Computed values

tetragonal CaMg₂Sn₂ (No. 129) was studied in DFT (r2SCAN), where its Ca-site Vzz equals 1.23 ×10²¹ V/m², its calcium electric field gradient (EFG) asymmetry parameter equals 0.00, its unsigned quadrupole coupling constant (QCC) of Ca equals 1.21 MHz and its max. NQR freq. (Ca) equals 0.259 MHz.